Formula  System  Functional  Result
layered h-AlN (constrained flat) doped with 4.17 cat.% Si and with C on 4.17% of the anion sites  0 GPa, Al₄₆Si₂C₂N₄₆ quasirandom supercell, single configuration  r2SCAN+rVV10  effective coordination number of Al 4.7; mean bond length of Al 1.947 Å; effective coordination number of Si 4.1; mean bond length of Si 1.841 Å; effective coordination number of N 4.6; mean bond length of N 1.942 Å
layered hexagonal AlN alloyed with Sr and Zr (4.17% and 4.17% of the cation sublattice, respectively), flat layers imposed  0 GPa, Al₄₄Sr₂Zr₂N₄₈ quasirandom supercell, single configuration  r2SCAN+rVV10  effective coordination number of Al 4.5; mean bond length of Al 1.952 Å; effective coordination number of Sr 5.0; mean bond length of Sr 2.306 Å; effective coordination number of Zr 4.8; mean bond length of Zr 2.105 Å
antipolar orthorhombic (Pbca) Hf0.5Zr0.5O2 with Al on 12.5% of the cation sites and compensating vacancies on 3.12% of the O sites  clamped to the polar phase's (001) plane at 0% biaxial strain, in its own lowest orientation, one quasi-random Hf14Zr14Al4O62 cell  r2SCAN+rVV10  effective coordination number of Al 5.2; mean bond length of Al 1.935 Å; effective coordination number of Hf 6.5; mean bond length of Hf 2.119 Å; effective coordination number of Zr 6.7; mean bond length of Zr 2.145 Å
In/Y co-doped rocksalt AlN with 16.7% In and 16.7% Y on the cation sites  0 GPa, Al₃₂In₈Y₈N₄₈ quasirandom supercell, single configuration  r2SCAN+rVV10  effective coordination number of Al 5.2; mean bond length of Al 2.048 Å; effective coordination number of Y 5.8; mean bond length of Y 2.309 Å; effective coordination number of In 5.5; mean bond length of In 2.239 Å
zinc and hafnium co-doped zinc blende Al₀.₇₅Sc₀.₂₅N, 8.33 at.% Zn and 8.33 at.% Hf on the cation sublattice  0 GPa, Al₂₈Sc₁₂Hf₄Zn₄N₄₈ quasirandom supercell, single configuration  r2SCAN+rVV10  effective coordination number of Al 4.0; mean bond length of Al 1.911 Å; effective coordination number of Sc 3.9; mean bond length of Sc 2.069 Å; effective coordination number of Zn 3.9; mean bond length of Zn 2.043 Å